{"compound": "distorted cubic TaN(100) without adsorbates", "system": "surface Ta atom (bonded to 5 N, and to Cl of the adsorbate; 0.6 Å below the adsorbate-free surface's top heavy atom; one of 2 alike) beside intact adsorbed SiH2Cl2, adsorbed at an areal density of 0.65/nm²", "method": "r²SCAN on r²SCAN+rVV10 geometries", "remark": "the thin slab distorts; the surface is metastable, as it has a lower form; at best metastable, as a reacted form is lower", "Bader charge of Ta (ground state) [e]": 1.78, "Bader charge of Ta (with the core hole, counting its charge) [e]": 1.26, "range of the initial-state Ta 4f7/2 shifts over the like atoms (highest less lowest) [eV]": 0.08}